PBE0-D3(BJ)/SMD//B3LYP-D4 gives the aqueous cleavage of the Ge-O bond of Ge(GeH3)2(OH)-OGeH3 (a cluster model of germanium's native oxide) by H2O2 (keeping its O-O bond) (3 further explicit waters, etchant at 1 mol/L, associative path) (remark: this method missed its lab check; in ωB97M-V/SMD it lies below a neighboring minimum, so is no barrier from that side) a first transition-state Gibbs energy referenced to infinitely separated reactants (germanium–oxygen bond formation and 2 hydrogen transfers, 25 °C) of 82.3 kJ mol⁻¹ and a G(TS2) − G(separated reactants) for H transfer at 25 °C of 81.5 kJ mol⁻¹.
r2SCAN-D4/SMD//B3LYP-D4 gives the etch reaction of Si(SiH3)3-SiH3 with NH4⁺/F⁻ (silicon cluster model, Si-Si bond breaking, aqueous) (direct reaction with 1 M pre-associated etchant without forming an adduct, 3 extra explicit solvent waters) (remark: this method missed its lab check; no saddle was found, so a constrained structure stands in for it) a free energy of activation for step 1 (Si-Si bond rupture with Si-F bond formation) relative to the separate reactants at 25 °C of 142.6 kJ mol⁻¹.